Computed values

Compound	Space group	Theory	Result
Fe2WV	#123	DFT-r2SCAN	vanadium site moment -1.18 μ_B; tungsten site moment -0.08 μ_B; iron site moment 2.45 μ_B
SnSr3Ge3	#63	DFT-r2SCAN	mean imaginary dielectric constant ε₂ due to interband transitions at wavelengths of 800 to 2500 nm 18
Mn2PdN	Pmmn	DFT-r2SCAN	number of 3d electrons per manganese atom in filled states 5.4; DOS-weighted average of E − E_F over occupied Mn 3d states -3.34 eV; number of 4d electrons per palladium atom in filled states 9.4; DOS-weighted average of E − E_F over occupied Pd 4d states -2.82 eV; number of 2p electrons per nitrogen atom in filled states 4.4; DOS-weighted average of E − E_F over occupied N 2p states -5.41 eV
CrAlF6	#163	r2SCAN+U	volume per atom 10.6 Å3/atom
GaZnCuSr	#160	DFT-r2SCAN	V_zz at the Ga nucleus 3.15 ×10²¹ V/m²; asymmetry parameter of the electric field gradient at Ga 0.00; abs(C_Q) for Ga 13.0 MHz; highest Ga NQR frequency 6.52 MHz
In4PtSr	#51	DFT-r2SCAN	spectral width of the hyperbolic regime 0.00 eV; mean imaginary dielectric constant ε₂ due to interband transitions at wavelengths of 800 to 2500 nm 38
Ag2CsBr2Cl	#63	DFT-HSE06	theoretical energy gap 3.52 eV
Ag2AuVS4	I-42m	DFT-r2SCAN	DOS(E_F) (with SOC) 0.09 per eV per atom